r²SCAN predicts that Hf2RuPt5 (Pbam) has an enthalpy of formation of -1.02 eV atom⁻¹.
HSE gives the rubidium sodium neptunium chloride RbNa₂NpCl₆ (R3) a theoretical VBM–CBM gap of 3.85 eV.